Crystal, Space group, Functional, Remark, Result
SrMg2WN4, Pmn21, r2SCAN, -, calculated least direct gap 3.45 eV; calculated band gap with spin-orbit coupling 3.27 eV
Ga2SnS4, Cccm, HSE06, -, calculated least direct gap 2.58 eV; calculated band gap with spin-orbit coupling 2.48 eV; calculated least direct gap with spin-orbit coupling 2.48 eV
KPrO2, R-3m, HSE06, 4f levels left out, calculated least direct gap 5.11 eV
CsZnBe3F9, P-6c2, HSE06, -, calculated least direct gap 8.92 eV; calculated band gap with spin-orbit coupling 8.91 eV
Tb3Cu3Sb4, I-43d, HSE06, 4f levels left out, calculated least direct gap 0.65 eV
Cs3Ag2Br2Cl3, I4/mmm, r2SCAN+rVV10, -, calculated least direct gap 3.11 eV
KTbGeS4, P21, HSE06, 4f levels left out, calculated least direct gap 3.53 eV
C18H28MnN6O2S2, P-1, r2SCAN+rVV10, -, calculated least direct gap 2.56 eV
YAg2SbS4, P2/m, HSE06, -, calculated least direct gap 1.62 eV; calculated band gap with spin-orbit coupling 0.79 eV; calculated least direct gap with spin-orbit coupling 1.59 eV
pyrite-type MgTe2, Pa-3, r2SCAN+rVV10, -, calculated least direct gap 1.35 eV; calculated band gap with spin-orbit coupling 1.27 eV
Rb2PuI2Br4, C2/m, HSE06, -, calculated least direct gap 1.98 eV
NH4Sb(PO4)F·H2O, P-1, r2SCAN+rVV10, -, calculated least direct gap 4.82 eV; calculated band gap with spin-orbit coupling 4.56 eV